Calculated properties

crystal	space group	system	experimental value	functional	result
Al	Immm	-	Al (Fm-3m): cohesive energy = 3.36 eV per atom (sublimation energy); Al (fcc, Fm-3m): density = 2690 kg/m³, or 2.69 g/cm³	r²SCAN	density ρ 2.61 g cm⁻³; E_hull (compound itself excluded from the hull) 51 meV/atom; cohesive energy E_c 3.54 eV per atom; electronic density of states at the Fermi level N(E_F) 0.35 per eV per atom
W8C7	P-6m2	-	-	r²SCAN	density ρ 15.60 g cm⁻³; E_hull (compound itself excluded from the hull) 173 meV/atom; cohesive energy E_c 7.80 eV per atom; electronic density of states at the Fermi level N(E_F) 0.24 per eV per atom
ErSnTe	P4/nmm	-	-	r²SCAN	density ρ 8.30 g cm⁻³; E_hull (compound itself excluded from the hull) 58 meV/atom; electronic density of states at the Fermi level N(E_F) 0.44 per eV per atom
BaReF6	R-3m	-	-	r²SCAN	density ρ 6.09 g cm⁻³; E_hull (compound itself excluded from the hull) 5 meV/atom; cohesive energy E_c 4.97 eV per atom
FeCr3N2	P4/nmm	-	-	r²SCAN	density ρ 6.57 g cm⁻³; E_hull (compound itself excluded from the hull) 70 meV/atom; cohesive energy E_c 4.62 eV per atom; electronic density of states at the Fermi level N(E_F) 0.30 per eV per atom
K31Ga11Te12	P3	-	-	r²SCAN	density ρ 2.54 g cm⁻³; E_hull (compound itself excluded from the hull) 46 meV/atom; cohesive energy E_c 2.42 eV per atom
Sb8O9	C2	spin-unpolarized	-	r²SCAN+rVV10	density ρ 5.59 g cm⁻³; cohesive energy E_c 3.93 eV per atom
RuOsSi3	Pbcn	-	-	r²SCAN	density ρ 9.00 g cm⁻³; E_hull (compound itself excluded from the hull) 5 meV/atom; cohesive energy E_c 6.21 eV per atom
Zr8P3S9	R-3m	-	-	r²SCAN+rVV10	density ρ 4.41 g cm⁻³; cohesive energy E_c 6.01 eV per atom; electronic density of states at the Fermi level N(E_F) 0.473 per eV per atom
SrMnHf2S6	C2/m	-	-	r²SCAN	density ρ 4.62 g cm⁻³; E_hull (compound itself excluded from the hull) 6 meV/atom; cohesive energy E_c 5.36 eV per atom
Zr3N4	C2/m	spin-unpolarized	Zr3N4 (cubic (c-Zr3N4), I-43d): density = 7.15 g/cm³	r²SCAN	density ρ 5.34 g cm⁻³; cohesive energy E_c 6.78 eV per atom
La2GaN3	C2/c	-	La2GaN3 (phase not stated): density = 6.97 g/cm³ (167 K, calculated from X-ray cell)	r²SCAN	density ρ 6.92 g cm⁻³; E_hull (compound itself excluded from the hull) -26 meV/atom; cohesive energy E_c 5.44 eV per atom
Ta4N5	I4/m	-	-	r²SCAN	density ρ 13.12 g cm⁻³; E_hull (compound itself excluded from the hull) 50 meV/atom; cohesive energy E_c 7.43 eV per atom; electronic density of states at the Fermi level N(E_F) 0.16 per eV per atom
Li4RuH6	P4/mnc	-	-	r²SCAN+rVV10	density ρ 2.22 g cm⁻³; E_hull (compound itself excluded from the hull) 10 meV/atom; cohesive energy E_c 2.95 eV per atom
ScHf3O6	Cmm2	-	-	r²SCAN	density ρ 10.37 g cm⁻³; E_hull (compound itself excluded from the hull) 126 meV/atom; cohesive energy E_c 7.43 eV per atom; electronic density of states at the Fermi level N(E_F) 0.24 per eV per atom
Mg5Zn2O7	C2/m	-	-	r²SCAN	density ρ 4.60 g cm⁻³; E_hull (compound itself excluded from the hull) 25 meV/atom; cohesive energy E_c 4.81 eV per atom
ReCo	P-6m2	-	-	r²SCAN	density ρ 15.86 g cm⁻³; E_hull (compound itself excluded from the hull) 183 meV/atom; cohesive energy E_c 5.96 eV per atom; electronic density of states at the Fermi level N(E_F) 0.74 per eV per atom
KHf7TaC2N8	Pm	spin-unpolarized	-	r²SCAN	density ρ 10.17 g cm⁻³; cohesive energy E_c 7.21 eV per atom; electronic density of states at the Fermi level N(E_F) 0.114 per eV per atom
VSbO5	P212121	-	-	r²SCAN	density ρ 3.93 g cm⁻³; E_hull (compound itself excluded from the hull) -30 meV/atom; cohesive energy E_c 5.04 eV per atom
CdBeTe2	I-42d	-	-	r²SCAN	density ρ 5.55 g cm⁻³; E_hull (compound itself excluded from the hull) 23 meV/atom; cohesive energy E_c 2.85 eV per atom
Sn3Ge3N8	R-3m	-	-	r²SCAN	density ρ 7.05 g cm⁻³; cohesive energy E_c 4.20 eV per atom
LiScCuAl	F-43m	-	-	r²SCAN	density ρ 3.93 g cm⁻³; E_hull (compound itself excluded from the hull) -18 meV/atom; cohesive energy E_c 3.66 eV per atom; electronic density of states at the Fermi level N(E_F) 0.08 per eV per atom
Ru3Ir	R-3m	-	-	r²SCAN	density ρ 15.04 g cm⁻³; E_hull (compound itself excluded from the hull) 44 meV/atom; cohesive energy E_c 6.52 eV per atom; electronic density of states at the Fermi level N(E_F) 0.79 per eV per atom
Au2Cr3O12	I41/a	-	-	r²SCAN+U	density ρ 2.73 g cm⁻³; E_hull (compound itself excluded from the hull) 120 meV/atom
SrRhPtSi	Cmcm	-	-	r²SCAN	density ρ 8.88 g cm⁻³; cohesive energy E_c 5.46 eV per atom; electronic density of states at the Fermi level N(E_F) 0.297 per eV per atom
clinopyroxene ZnSiO3	C2/c	-	ZnSiO3 (ilmenite, R-3): density = 5.253 g/cm³ (X-ray density, powder X-ray diffraction)	r²SCAN	density ρ 4.24 g cm⁻³; cohesive energy E_c 5.40 eV per atom
NH4SmI4	P2/c	-	-	r²SCAN	density ρ 3.75 g cm⁻³; E_hull (compound itself excluded from the hull) 17 meV/atom
Mg2CdAs2	Ibca	-	-	r²SCAN	density ρ 4.26 g cm⁻³; E_hull (compound itself excluded from the hull) 9 meV/atom; cohesive energy E_c 2.63 eV per atom
BaCu2SnS4	C2221	-	BaCu2SnS4 (trigonal, P31): density = 4.532 g/cm³ (directly measured density)	r²SCAN	density ρ 4.37 g cm⁻³; E_hull (compound itself excluded from the hull) 31 meV/atom; cohesive energy E_c 4.05 eV per atom
Ac2TeSe	I41/amd	-	-	r²SCAN+rVV10	density ρ 8.03 g cm⁻³; E_hull (compound itself excluded from the hull) 35 meV/atom; cohesive energy E_c 5.15 eV per atom; electronic density of states at the Fermi level N(E_F) 0.61 per eV per atom
Hf2Ta2GaC3	R-3m	-	-	r²SCAN	density ρ 12.74 g cm⁻³; E_hull (compound itself excluded from the hull) 63 meV/atom; cohesive energy E_c 7.57 eV per atom; electronic density of states at the Fermi level N(E_F) 0.37 per eV per atom
HgTi2O5	Cmcm	-	-	r²SCAN	density ρ 6.14 g cm⁻³; E_hull (compound itself excluded from the hull) 101 meV/atom; cohesive energy E_c 5.50 eV per atom